DFT results

CsEuMgF6 (#74); the free ion's multiplets; effective magnetic moment of the free f ion at 300 K: 3.1 μ_B
Th3P4-type Sm3S4; the free ion's multiplets; effective magnetic moment of the free f ion at 300 K: 2.3 μ_B